Calculated properties

HSE06 gives CeAgSi2 (Cmcm) a theoretical band gap of 0.0 eV.